Computed values

HSE06 predicts that Ca2NCl (R-3m) has a calculated energy band gap of 3.51 eV.